InAl2P2As (Imm2)
functional: PBEsol+D3(BJ)
mean electron effective mass: 0.32 m_e